Computed values

At the r²SCAN level, uranium borocarbide (UBC) (Cmcm) shows a ρ × λ (worst axis) of 26.8 ×10⁻¹⁶ Ω m².
According to r²SCAN, Ti<sub>2</sub>Pd<sub>9</sub>Sb (P4/mmm) has a ρ × λ (worst axis) of 49.3 ×10⁻¹⁶ Ω m².
According to r²SCAN, Y6MgRu5 (Immm) has a ρ × λ (worst axis) of 16.9 ×10⁻¹⁶ Ω m².
According to r²SCAN, Sc<sub>4</sub>AsSe<sub>4</sub> (I4/m) has a ρ × λ (worst axis) of 30.6 ×10⁻¹⁶ Ω m².
According to r²SCAN, Sc2MgAu2Zn2Al (P-4m2) has a ρ × λ (worst axis) of 20.0 ×10⁻¹⁶ Ω m².
According to r²SCAN, YSc<sub>3</sub>Al<sub>8</sub> (P3m1) has a ρ × λ (worst axis) of 15.8 ×10⁻¹⁶ Ω m².
According to r²SCAN, Ca<sub>2</sub>Pd<sub>5</sub>Au<sub>5</sub> (Pmmm) has a ρ × λ (worst axis) of 22.7 ×10⁻¹⁶ Ω m².
At the r²SCAN level, LaSc<sub>5</sub>Al<sub>4</sub> (P4/mmm) shows a ρ × λ (worst axis) of 35.1 ×10⁻¹⁶ Ω m².
At the r²SCAN level, MnVS3 (P21/m) shows a ρ × λ (worst axis) of 215 ×10⁻¹⁶ Ω m².
According to r²SCAN, PtHg<sub>2</sub> (P4/mmm) has a ρ × λ (worst axis) of 17.8 ×10⁻¹⁶ Ω m².
At the r²SCAN level, FeCo4Al5 (P4/mmm) shows a ρ × λ (worst axis) of 25.4 ×10⁻¹⁶ Ω m².
At the r²SCAN level, YNb<sub>2</sub>Si<sub>2</sub> (I4/mmm) shows a ρ × λ (worst axis) of 33.0 ×10⁻¹⁶ Ω m².
According to r²SCAN, TiNiPt<sub>3</sub> (C2/m) has a ρ × λ (worst axis) of 20.6 ×10⁻¹⁶ Ω m² and a degree of spin polarization of the current of 29 %.
At the r²SCAN level, Mg<sub>2</sub>RuIn (Imm2) shows a ρ × λ (worst axis) of 61.8 ×10⁻¹⁶ Ω m².
At the r²SCAN level, CaPd4ZnSn2 (R-3m) shows a ρ × λ (worst axis) of 14.6 ×10⁻¹⁶ Ω m².
According to r2SCAN+rVV10, Ag<sub>3</sub>IrBr<sub>7</sub> (Cm) has a ρ × λ (worst axis) of 601 ×10⁻¹⁶ Ω m² and a degree of spin polarization of the current of -33 %.